DFT results

At the r2SCAN+rVV10 level, an antipolar o-Hf0.5Zr0.5O2 (011) film (Pbca, freestanding, 8 cation layers thick) (Miller indices referred to a 10.0 × 5.2 × 5.1 Å cell, alternating Hf and Zr planes, 3 H2O adsorbed per 73 Å² cell on each surface) (remark: not checked against measurements; sensitive to the arrangement of H) shows an avg. cation Bader charge, cation layer no. 1 from higher-vacuum-level surface of 2.65 e, an avg. cation Bader charge, cation layer no. 2 from higher-vacuum-level surface of 2.67 e, an avg. cation Bader charge, cation layer no. 3 from higher-vacuum-level surface of 2.67 e, an avg. cation Bader charge, cation layer no. 4 from higher-vacuum-level surface of 2.67 e, an avg. cation Bader charge, cation layer no. 5 from higher-vacuum-level surface of 2.67 e and an avg. cation Bader charge, cation layer no. 6 from higher-vacuum-level surface of 2.67 e.